Relaxed structures from a DFT study of Cl at the coincidence interface of Cu(111) with Mo(110)

They can include metastable forms and reference structures, such as a clean host or a free molecule. Learned potentials proposed many of the starting structures, and made any amorphous part.

A slab (ClCu120Mo64), relaxed in r2SCAN with the first 36 atoms held:
185
Lattice="0 8.7579 0 -12.641 0 0 0 0 32.21" pbc="T T F"
Mo -4.735 0.002 13.129
Mo -11.056 0.123 13.102
Mo -7.895 0.065 13.141
Mo -1.576 0.065 13.141
Mo -6.315 2.21 13.139
Mo -3.156 2.21 13.139
Mo -12.635 2.297 13.116
Mo -9.477 2.297 13.116
Mo -7.895 4.444 13.141
Mo -4.735 4.381 13.129
Mo -1.576 4.444 13.141
Mo -11.056 4.502 13.102
Mo -6.315 6.589 13.139
Mo -3.156 6.589 13.139
Mo -12.635 6.676 13.116
Mo -9.477 6.676 13.116
Cu -11.056 3.079 15.319
Cu -11.056 7.458 15.319
Cu -12.337 0.943 15.353
Cu -9.775 0.943 15.353
Cu -7.267 1.236 15.44
Cu -2.204 1.236 15.44
Cu -4.735 1.408 15.365
Cu -8.517 3.266 15.421
Cu -0.954 3.266 15.421
Cu -6.01 3.55 15.396
Cu -3.46 3.55 15.396
Cu -12.337 5.322 15.353
Cu -9.775 5.322 15.353
Cu -7.267 5.615 15.44
Cu -2.204 5.615 15.44
Cu -4.735 5.787 15.365
Cu -8.517 7.645 15.421
Cu -0.954 7.645 15.421
Cu -6.01 7.929 15.396
Cu -3.46 7.929 15.396
Cl -0.001 1.607 4.541
Mo -12.639 0.002 6.45
Mo -6.316 0.05 6.505
Mo -9.462 0.068 6.509
Mo -3.172 0.054 6.516
Mo -4.727 2.244 6.509
Mo -11.046 2.299 6.454
Mo -7.899 2.251 6.504
Mo -1.582 2.293 6.458
Mo -9.481 4.435 6.498
Mo -6.316 4.446 6.509
Mo -3.154 4.422 6.502
Mo -12.637 4.525 6.503
Mo -7.891 6.626 6.497
Mo -4.736 6.619 6.502
Mo -1.587 6.646 6.493
Mo -11.042 6.661 6.487
Mo -11.058 0.086 8.632
Mo -1.573 0.076 8.638
Mo -12.636 2.259 8.631
Mo -11.054 4.452 8.646
Mo -7.895 0.064 8.655
Mo -4.735 0.052 8.658
Mo -6.314 2.244 8.66
Mo -9.46 2.27 8.668
Mo -3.169 2.256 8.676
Mo -7.894 4.446 8.661
Mo -4.737 4.435 8.663
Mo -1.579 4.44 8.655
Mo -12.637 6.642 8.662
Mo -9.477 6.64 8.658
Mo -6.314 6.625 8.664
Mo -3.153 6.624 8.667
Mo -6.315 0.045 10.916
Mo -3.155 0.043 10.916
Mo -12.637 0.091 10.894
Mo -9.475 0.081 10.904
Mo -4.733 2.226 10.91
Mo -11.056 2.281 10.89
Mo -7.896 2.253 10.907
Mo -1.576 2.254 10.904
Mo -6.316 4.423 10.914
Mo -3.153 4.427 10.916
Mo -12.637 4.458 10.899
Mo -9.476 4.465 10.904
Mo -7.895 6.634 10.911
Mo -4.734 6.606 10.913
Mo -1.573 6.636 10.907
Mo -11.058 6.662 10.893
Cu -11.056 0.359 17.43
Cu -12.325 2.563 17.446
Cu -9.786 2.564 17.447
Cu -11.055 4.737 17.43
Cu -12.325 6.942 17.446
Cu -9.786 6.943 17.447
Cu -8.51 0.42 17.477
Cu -0.959 0.419 17.476
Cu -5.981 0.512 17.494
Cu -3.487 0.511 17.495
Cu -7.238 2.665 17.499
Cu -4.733 2.714 17.483
Cu -2.23 2.663 17.499
Cu -8.51 4.799 17.477
Cu -0.959 4.798 17.476
Cu -5.981 4.891 17.494
Cu -3.487 4.89 17.495
Cu -7.238 7.044 17.499
Cu -2.23 7.042 17.499
Cu -4.733 7.093 17.484
Cu -11.055 1.869 19.504
Cu -8.52 1.895 19.532
Cu -0.948 1.893 19.53
Cu -12.321 4.065 19.511
Cu -9.788 4.066 19.511
Cu -11.054 6.248 19.505
Cu -8.52 6.274 19.531
Cu -0.948 6.272 19.53
Cu -12.321 8.444 19.511
Cu -9.789 8.445 19.511
Cu -5.99 1.924 19.562
Cu -3.478 1.923 19.562
Cu -7.253 4.104 19.553
Cu -4.734 4.115 19.563
Cu -2.215 4.102 19.552
Cu -5.99 6.303 19.562
Cu -3.478 6.302 19.562
Cu -7.253 8.482 19.553
Cu -4.734 8.495 19.563
Cu -2.215 8.481 19.552
Cu -12.319 1.157 21.58
Cu -9.791 1.158 21.582
Cu -7.262 1.176 21.612
Cu -4.735 1.181 21.626
Cu -2.207 1.174 21.609
Cu -11.055 3.344 21.576
Cu -8.527 3.357 21.596
Cu -5.998 3.37 21.623
Cu -3.472 3.369 21.621
Cu -0.942 3.355 21.593
Cu -12.319 5.536 21.579
Cu -9.791 5.537 21.582
Cu -7.262 5.555 21.612
Cu -4.735 5.56 21.626
Cu -2.208 5.553 21.609
Cu -11.055 7.723 21.575
Cu -8.527 7.736 21.596
Cu -5.998 7.749 21.623
Cu -3.472 7.748 21.621
Cu -0.942 7.734 21.593
Cu -11.053 0.421 23.636
Cu -12.316 2.612 23.64
Cu -9.79 2.613 23.642
Cu -11.053 4.8 23.636
Cu -12.317 6.991 23.64
Cu -9.79 6.992 23.642
Cu -8.526 0.428 23.654
Cu -5.998 0.436 23.677
Cu -3.468 0.436 23.675
Cu -0.94 0.427 23.651
Cu -7.262 2.623 23.667
Cu -4.733 2.626 23.68
Cu -2.204 2.622 23.665
Cu -8.526 4.807 23.654
Cu -5.998 4.815 23.677
Cu -3.468 4.815 23.675
Cu -0.94 4.806 23.651
Cu -7.262 7.002 23.667
Cu -4.733 7.005 23.679
Cu -2.204 7.001 23.664
Cu -11.05 1.88 25.681
Cu -8.527 1.885 25.696
Cu -5.997 1.892 25.715
Cu -3.463 1.891 25.713
Cu -0.933 1.884 25.693
Cu -12.312 4.071 25.683
Cu -9.789 4.072 25.686
Cu -7.263 4.079 25.708
Cu -4.73 4.082 25.717
Cu -2.197 4.078 25.704
Cu -11.05 6.26 25.681
Cu -8.527 6.264 25.696
Cu -5.997 6.271 25.715
Cu -3.463 6.27 25.713
Cu -0.933 6.264 25.692
Cu -12.312 8.45 25.683
Cu -9.789 8.45 25.686
Cu -7.263 8.457 25.708
Cu -4.73 8.461 25.717
Cu -2.197 8.457 25.704

A slab (ClCu120Mo64), relaxed in r2SCAN with the first 36 atoms held:
185
Lattice="0 8.7579 0 -12.641 0 0 0 0 32.21" pbc="T T F"
Mo -4.735 0.002 13.129
Mo -11.056 0.123 13.102
Mo -7.895 0.065 13.141
Mo -1.576 0.065 13.141
Mo -6.315 2.21 13.139
Mo -3.156 2.21 13.139
Mo -12.635 2.297 13.116
Mo -9.477 2.297 13.116
Mo -7.895 4.444 13.141
Mo -4.735 4.381 13.129
Mo -1.576 4.444 13.141
Mo -11.056 4.502 13.102
Mo -6.315 6.589 13.139
Mo -3.156 6.589 13.139
Mo -12.635 6.676 13.116
Mo -9.477 6.676 13.116
Cu -11.056 3.079 15.319
Cu -11.056 7.458 15.319
Cu -12.337 0.943 15.353
Cu -9.775 0.943 15.353
Cu -7.267 1.236 15.44
Cu -2.204 1.236 15.44
Cu -4.735 1.408 15.365
Cu -8.517 3.266 15.421
Cu -0.954 3.266 15.421
Cu -6.01 3.55 15.396
Cu -3.46 3.55 15.396
Cu -12.337 5.322 15.353
Cu -9.775 5.322 15.353
Cu -7.267 5.615 15.44
Cu -2.204 5.615 15.44
Cu -4.735 5.787 15.365
Cu -8.517 7.645 15.421
Cu -0.954 7.645 15.421
Cu -6.01 7.929 15.396
Cu -3.46 7.929 15.396
Cl -3.158 2.91 4.542
Mo -9.474 0.064 6.503
Mo -6.309 0.073 6.505
Mo 0.001 0.087 6.496
Mo -4.744 2.209 6.462
Mo -1.572 2.216 6.455
Mo -11.064 2.265 6.499
Mo -7.89 2.258 6.503
Mo -6.328 4.441 6.516
Mo -12.621 4.456 6.51
Mo -9.474 4.458 6.499
Mo -3.155 4.507 6.457
Mo -11.055 6.648 6.492
Mo -7.898 6.641 6.496
Mo -4.75 6.607 6.495
Mo -1.567 6.622 6.492
Mo -3.156 8.743 6.511
Mo -3.156 2.25 8.639
Mo -4.733 4.423 8.642
Mo -1.579 4.434 8.637
Mo -11.056 4.457 8.646
Mo -11.054 0.074 8.652
Mo -7.895 0.064 8.66
Mo -4.738 0.058 8.658
Mo -1.574 0.07 8.655
Mo -6.329 2.239 8.675
Mo -12.624 2.254 8.667
Mo -9.476 2.265 8.652
Mo -7.894 4.446 8.655
Mo -12.64 6.643 8.658
Mo -9.476 6.642 8.655
Mo -6.313 6.627 8.666
Mo -3.156 6.625 8.669
Mo -6.314 0.044 10.915
Mo -12.639 0.082 10.904
Mo -9.474 0.085 10.901
Mo -3.155 0.05 10.911
Mo -4.736 2.228 10.906
Mo -11.058 2.282 10.894
Mo -7.894 2.257 10.907
Mo -1.577 2.256 10.903
Mo -6.315 4.428 10.916
Mo -3.155 4.418 10.905
Mo -12.638 4.466 10.903
Mo -9.475 4.463 10.903
Mo -7.894 6.633 10.91
Mo -4.734 6.604 10.909
Mo -1.579 6.631 10.907
Mo -11.057 6.66 10.897
Cu -11.056 0.358 17.431
Cu -12.325 2.563 17.447
Cu -9.786 2.564 17.447
Cu -11.056 4.737 17.431
Cu -12.325 6.942 17.447
Cu -9.786 6.943 17.447
Cu -8.51 0.42 17.477
Cu -0.959 0.419 17.477
Cu -5.981 0.512 17.495
Cu -3.487 0.511 17.495
Cu -7.237 2.665 17.5
Cu -4.734 2.714 17.484
Cu -2.23 2.663 17.5
Cu -8.51 4.799 17.477
Cu -0.959 4.798 17.477
Cu -5.981 4.891 17.495
Cu -3.487 4.89 17.495
Cu -7.238 7.043 17.5
Cu -2.23 7.042 17.5
Cu -4.734 7.092 17.484
Cu -11.055 1.869 19.505
Cu -8.52 1.895 19.532
Cu -0.948 1.893 19.531
Cu -12.321 4.065 19.512
Cu -9.788 4.066 19.512
Cu -11.055 6.247 19.505
Cu -8.52 6.274 19.532
Cu -0.948 6.272 19.532
Cu -12.321 8.444 19.512
Cu -9.788 8.445 19.512
Cu -5.991 1.924 19.563
Cu -3.478 1.923 19.562
Cu -7.253 4.103 19.554
Cu -4.734 4.115 19.564
Cu -2.215 4.101 19.553
Cu -5.99 6.303 19.564
Cu -3.478 6.301 19.563
Cu -7.253 8.482 19.554
Cu -4.734 8.494 19.564
Cu -2.215 8.48 19.553
Cu -12.319 1.157 21.581
Cu -9.791 1.158 21.583
Cu -7.262 1.176 21.614
Cu -4.735 1.18 21.627
Cu -2.208 1.174 21.611
Cu -11.055 3.343 21.577
Cu -8.527 3.356 21.598
Cu -5.998 3.369 21.624
Cu -3.472 3.368 21.622
Cu -0.942 3.354 21.594
Cu -12.319 5.535 21.581
Cu -9.791 5.537 21.583
Cu -7.262 5.555 21.614
Cu -4.735 5.559 21.628
Cu -2.208 5.553 21.611
Cu -11.055 7.722 21.577
Cu -8.527 7.735 21.598
Cu -5.998 7.749 21.625
Cu -3.472 7.747 21.623
Cu -0.943 7.733 21.594
Cu -11.053 0.421 23.638
Cu -12.317 2.611 23.642
Cu -9.79 2.612 23.644
Cu -11.053 4.8 23.638
Cu -12.317 6.99 23.642
Cu -9.79 6.991 23.643
Cu -8.526 0.428 23.655
Cu -5.998 0.436 23.678
Cu -3.469 0.435 23.677
Cu -0.94 0.426 23.653
Cu -7.262 2.622 23.669
Cu -4.733 2.626 23.681
Cu -2.204 2.621 23.666
Cu -8.526 4.807 23.655
Cu -5.998 4.815 23.678
Cu -3.468 4.814 23.677
Cu -0.94 4.805 23.652
Cu -7.262 7.001 23.669
Cu -4.733 7.005 23.681
Cu -2.204 7 23.666
Cu -11.051 1.88 25.683
Cu -8.527 1.885 25.699
Cu -5.997 1.891 25.718
Cu -3.463 1.891 25.715
Cu -0.934 1.884 25.695
Cu -12.312 4.07 25.686
Cu -9.789 4.071 25.688
Cu -7.263 4.078 25.71
Cu -4.73 4.081 25.719
Cu -2.197 4.077 25.706
Cu -11.051 6.259 25.683
Cu -8.527 6.264 25.699
Cu -5.997 6.27 25.718
Cu -3.463 6.269 25.715
Cu -0.934 6.263 25.695
Cu -12.312 8.449 25.686
Cu -9.789 8.45 25.688
Cu -7.263 8.457 25.71
Cu -4.73 8.46 25.719
Cu -2.197 8.456 25.706

A slab (ClCu120Mo64), relaxed in r2SCAN with the first 36 atoms held:
185
Lattice="0 8.7579 0 -12.641 0 0 0 0 32.21" pbc="T T F"
Mo -4.735 0.002 13.129
Mo -11.056 0.123 13.102
Mo -7.895 0.065 13.141
Mo -1.576 0.065 13.141
Mo -6.315 2.21 13.139
Mo -3.156 2.21 13.139
Mo -12.635 2.297 13.116
Mo -9.477 2.297 13.116
Mo -7.895 4.444 13.141
Mo -4.735 4.381 13.129
Mo -1.576 4.444 13.141
Mo -11.056 4.502 13.102
Mo -6.315 6.589 13.139
Mo -3.156 6.589 13.139
Mo -12.635 6.676 13.116
Mo -9.477 6.676 13.116
Cu -11.056 3.079 15.319
Cu -11.056 7.458 15.319
Cu -12.337 0.943 15.353
Cu -9.775 0.943 15.353
Cu -7.267 1.236 15.44
Cu -2.204 1.236 15.44
Cu -4.735 1.408 15.365
Cu -8.517 3.266 15.421
Cu -0.954 3.266 15.421
Cu -6.01 3.55 15.396
Cu -3.46 3.55 15.396
Cu -12.337 5.322 15.353
Cu -9.775 5.322 15.353
Cu -7.267 5.615 15.44
Cu -2.204 5.615 15.44
Cu -4.735 5.787 15.365
Cu -8.517 7.645 15.421
Cu -0.954 7.645 15.421
Cu -6.01 7.929 15.396
Cu -3.46 7.929 15.396
Mo -12.637 0.072 6.494
Mo -9.474 0.072 6.495
Mo -6.315 0.057 6.501
Mo -3.156 0.058 6.501
Mo -4.736 2.244 6.502
Mo -11.056 2.264 6.492
Mo -7.895 2.254 6.498
Mo -1.576 2.254 6.497
Mo -6.316 4.436 6.501
Mo -3.156 4.436 6.5
Mo -12.638 4.451 6.494
Mo -9.474 4.45 6.494
Mo -11.056 6.643 6.493
Mo -7.895 6.633 6.498
Mo -4.736 6.622 6.502
Mo -1.577 6.633 6.497
Mo -11.057 0.076 8.648
Mo -11.056 4.455 8.648
Mo -7.895 0.065 8.656
Mo -4.735 0.054 8.66
Mo -1.576 0.065 8.656
Mo -6.315 2.247 8.659
Mo -3.156 2.247 8.659
Mo -12.637 2.262 8.651
Mo -9.475 2.262 8.651
Mo -7.895 4.444 8.657
Mo -4.735 4.433 8.66
Mo -1.576 4.444 8.656
Mo -12.637 6.641 8.65
Mo -9.476 6.641 8.651
Mo -6.315 6.626 8.659
Mo -3.156 6.626 8.659
Mo -6.316 0.046 10.911
Mo -3.155 0.046 10.912
Mo -12.638 0.084 10.899
Mo -9.475 0.083 10.9
Mo -4.736 2.227 10.911
Mo -11.056 2.281 10.895
Mo -7.895 2.254 10.909
Mo -1.576 2.255 10.908
Mo -6.316 4.425 10.912
Mo -3.155 4.425 10.912
Mo -12.637 4.463 10.9
Mo -9.475 4.462 10.899
Mo -7.895 6.633 10.909
Mo -4.735 6.606 10.911
Mo -1.576 6.634 10.908
Mo -11.056 6.66 10.895
Cu -11.057 0.356 17.429
Cu -12.326 2.562 17.445
Cu -9.785 2.561 17.447
Cu -11.055 4.734 17.429
Cu -12.326 6.941 17.445
Cu -9.786 6.938 17.449
Cu -8.508 0.418 17.475
Cu -0.96 0.418 17.477
Cu -5.979 0.511 17.495
Cu -3.486 0.511 17.497
Cu -7.236 2.664 17.498
Cu -4.733 2.714 17.484
Cu -2.231 2.663 17.5
Cu -8.51 4.796 17.476
Cu -0.96 4.797 17.478
Cu -5.98 4.891 17.496
Cu -3.486 4.891 17.499
Cu -7.237 7.043 17.498
Cu -2.231 7.042 17.5
Cu -4.733 7.092 17.484
Cu -11.057 1.866 19.501
Cu -8.518 1.892 19.529
Cu -0.95 1.893 19.531
Cu -12.322 4.064 19.511
Cu -9.788 4.062 19.512
Cu -11.059 6.242 19.505
Cu -8.516 6.269 19.532
Cu -0.949 6.272 19.532
Cu -12.323 8.442 19.51
Cu -9.788 8.442 19.504
Cu -5.989 1.924 19.563
Cu -3.478 1.923 19.566
Cu -7.251 4.102 19.552
Cu -4.733 4.115 19.566
Cu -2.216 4.101 19.555
Cu -5.989 6.302 19.564
Cu -3.478 6.306 19.57
Cu -7.251 8.48 19.553
Cu -4.733 8.494 19.565
Cu -2.217 8.48 19.555
Cu -12.322 1.155 21.577
Cu -9.791 1.155 21.573
Cu -7.259 1.174 21.61
Cu -4.734 1.182 21.632
Cu -2.21 1.176 21.615
Cu -11.058 3.341 21.571
Cu -8.524 3.354 21.592
Cu -5.994 3.367 21.628
Cu -3.472 3.366 21.63
Cu -0.947 3.352 21.598
Cu -12.33 5.528 21.59
Cu -9.791 5.535 21.572
Cu -7.251 5.547 21.621
Cu -2.211 5.548 21.613
Cu -4.731 5.554 21.63
Cu -11.055 7.719 21.566
Cu -8.527 7.732 21.587
Cu -5.995 7.746 21.624
Cu -0.946 7.731 21.593
Cu -3.472 7.755 21.639
Cu -11.052 0.42 23.627
Cu -8.529 0.427 23.644
Cu -0.941 0.422 23.645
Cu -12.315 2.612 23.633
Cu -9.79 2.614 23.632
Cu -11.052 4.802 23.625
Cu -8.528 4.809 23.643
Cu -12.313 6.989 23.63
Cu -9.79 6.992 23.632
Cu -5.998 0.432 23.672
Cu -3.469 0.453 23.708
Cu -7.264 2.623 23.661
Cu -4.727 2.626 23.707
Cu -2.211 2.622 23.692
Cu -5.981 4.801 23.707
Cu -3.469 4.8 23.702
Cu -0.957 4.792 23.682
Cu -7.267 7.001 23.658
Cu -4.736 6.997 23.673
Cu -2.202 6.992 23.658
Cu -11.039 1.877 25.677
Cu -8.54 1.881 25.692
Cu -6.043 1.868 25.694
Cu -0.89 1.86 25.669
Cu -12.285 4.069 25.678
Cu -9.79 4.071 25.677
Cu -7.293 4.076 25.702
Cu -11.044 6.258 25.675
Cu -8.536 6.263 25.691
Cu -6.019 6.284 25.71
Cu -3.465 6.307 25.69
Cu -0.915 6.277 25.687
Cu -12.297 8.442 25.679
Cu -9.79 8.447 25.679
Cu -7.281 8.45 25.703
Cu -4.752 8.447 25.714
Cu -2.179 8.443 25.7
Cu -3.464 1.83 25.777
Cu -4.789 4.108 25.778
Cu -2.143 4.103 25.765
Cl -3.458 3.358 27.577

A slab (ClCu119Mo64), relaxed in r2SCAN with the first 36 atoms held:
184
Lattice="0 8.7579 0 -12.641 0 0 0 0 32.21" pbc="T T F"
Mo -4.735 0.002 13.129
Mo -11.056 0.123 13.102
Mo -7.895 0.065 13.141
Mo -1.576 0.065 13.141
Mo -6.315 2.21 13.139
Mo -3.156 2.21 13.139
Mo -12.635 2.297 13.116
Mo -9.477 2.297 13.116
Mo -7.895 4.444 13.141
Mo -4.735 4.381 13.129
Mo -1.576 4.444 13.141
Mo -11.056 4.502 13.102
Mo -6.315 6.589 13.139
Mo -3.156 6.589 13.139
Mo -12.635 6.676 13.116
Mo -9.477 6.676 13.116
Cu -11.056 3.079 15.319
Cu -11.056 7.458 15.319
Cu -12.337 0.943 15.353
Cu -9.775 0.943 15.353
Cu -7.267 1.236 15.44
Cu -2.204 1.236 15.44
Cu -4.735 1.408 15.365
Cu -8.517 3.266 15.421
Cu -0.954 3.266 15.421
Cu -6.01 3.55 15.396
Cu -3.46 3.55 15.396
Cu -12.337 5.322 15.353
Cu -9.775 5.322 15.353
Cu -7.267 5.615 15.44
Cu -2.204 5.615 15.44
Cu -4.735 5.787 15.365
Cu -8.517 7.645 15.421
Cu -0.954 7.645 15.421
Cu -6.01 7.929 15.396
Cu -3.46 7.929 15.396
Cl -1.578 0.721 4.542
Mo -12.632 0.034 6.455
Mo -3.164 0.025 6.461
Mo -9.482 0.073 6.501
Mo -6.31 0.062 6.507
Mo -4.748 2.248 6.516
Mo -11.04 2.269 6.508
Mo -7.894 2.263 6.502
Mo -1.576 2.324 6.453
Mo -12.627 4.439 6.489
Mo -6.318 4.445 6.499
Mo -3.169 4.42 6.495
Mo -9.473 4.456 6.494
Mo -7.894 6.625 6.505
Mo -4.728 6.639 6.506
Mo -1.577 6.56 6.506
Mo -11.058 6.658 6.494
Mo -1.576 0.068 8.636
Mo -3.154 2.237 8.642
Mo -12.639 2.252 8.633
Mo -9.475 2.265 8.649
Mo -12.635 6.646 8.65
Mo -4.749 0.047 8.677
Mo -11.042 0.068 8.665
Mo -7.895 0.068 8.657
Mo -6.314 2.249 8.658
Mo -7.895 4.445 8.661
Mo -4.733 4.435 8.667
Mo -1.576 4.444 8.667
Mo -11.059 4.457 8.656
Mo -9.473 6.64 8.654
Mo -6.315 6.625 8.663
Mo -3.158 6.63 8.656
Mo -6.314 0.048 10.91
Mo -3.155 0.046 10.907
Mo -12.638 0.085 10.894
Mo -9.476 0.085 10.898
Mo -4.735 2.23 10.916
Mo -1.576 2.248 10.903
Mo -11.056 2.284 10.899
Mo -7.895 2.255 10.913
Mo -6.315 4.425 10.914
Mo -3.153 4.423 10.91
Mo -9.475 4.463 10.902
Mo 0.001 4.46 10.898
Mo -7.895 6.636 10.91
Mo -4.734 6.604 10.916
Mo -1.576 6.638 10.908
Mo -11.058 6.658 10.899
Cu -11.056 0.359 17.431
Cu -12.326 2.563 17.448
Cu -9.788 2.562 17.446
Cu -11.057 4.737 17.43
Cu -12.326 6.943 17.447
Cu -9.787 6.942 17.446
Cu -8.51 0.42 17.474
Cu -0.959 0.42 17.478
Cu -5.979 0.512 17.493
Cu -3.486 0.512 17.495
Cu -7.237 2.663 17.499
Cu -4.731 2.713 17.483
Cu -2.229 2.663 17.502
Cu -8.511 4.797 17.476
Cu -0.959 4.798 17.478
Cu -5.979 4.889 17.494
Cu -3.485 4.89 17.495
Cu -7.238 7.042 17.497
Cu -2.23 7.043 17.5
Cu -4.733 7.093 17.482
Cu -11.057 1.869 19.509
Cu -8.522 1.894 19.529
Cu -0.948 1.895 19.54
Cu -12.322 4.066 19.514
Cu -9.79 4.065 19.51
Cu -11.056 6.248 19.503
Cu -8.521 6.272 19.528
Cu -0.949 6.276 19.53
Cu -12.321 8.447 19.513
Cu -9.788 8.445 19.508
Cu -7.254 8.481 19.549
Cu -5.989 1.923 19.56
Cu -3.475 1.923 19.566
Cu -7.253 4.102 19.552
Cu -4.732 4.114 19.563
Cu -2.214 4.102 19.556
Cu -5.991 6.301 19.56
Cu -3.477 6.303 19.561
Cu -4.735 8.494 19.56
Cu -2.215 8.484 19.554
Cu -12.322 1.157 21.591
Cu -9.792 1.155 21.579
Cu -7.262 1.175 21.605
Cu -4.734 1.177 21.625
Cu -2.204 1.175 21.623
Cu -11.06 3.341 21.576
Cu -8.529 3.355 21.593
Cu -5.996 3.367 21.62
Cu -3.466 3.365 21.626
Cu -0.942 3.35 21.605
Cu -12.322 5.537 21.578
Cu -9.793 5.534 21.577
Cu -7.262 5.552 21.608
Cu -4.734 5.557 21.621
Cu -2.206 5.554 21.609
Cu -11.054 7.724 21.571
Cu -8.527 7.733 21.591
Cu -5.999 7.747 21.618
Cu -3.474 7.75 21.619
Cu -0.943 7.74 21.594
Cu -11.061 0.424 23.636
Cu -8.527 0.425 23.646
Cu -9.792 2.614 23.633
Cu -11.055 4.797 23.628
Cu -8.526 4.805 23.649
Cu -12.32 6.992 23.628
Cu -9.791 6.988 23.635
Cu -5.998 0.433 23.67
Cu -3.46 0.44 23.677
Cu -0.939 0.448 23.69
Cu -12.334 2.6 23.674
Cu -7.262 2.619 23.663
Cu -4.731 2.628 23.672
Cu -2.183 2.608 23.709
Cu -5.999 4.814 23.672
Cu -3.469 4.813 23.668
Cu -0.941 4.795 23.651
Cu -7.263 7 23.662
Cu -4.734 7.003 23.673
Cu -2.201 7.004 23.654
Cu -11.028 1.877 25.65
Cu -8.522 1.885 25.694
Cu -6.008 1.893 25.714
Cu -3.495 1.891 25.687
Cu -12.306 4.09 25.653
Cu -9.792 4.069 25.682
Cu -7.266 4.079 25.703
Cu -4.735 4.082 25.714
Cu -2.213 4.103 25.677
Cu -11.043 6.256 25.681
Cu -8.527 6.263 25.69
Cu -6.001 6.271 25.709
Cu -3.475 6.271 25.714
Cu -0.935 6.266 25.689
Cu -12.298 8.426 25.652
Cu -9.787 8.448 25.682
Cu -2.212 8.438 25.675
Cu -7.265 8.457 25.701
Cu -4.735 8.46 25.714
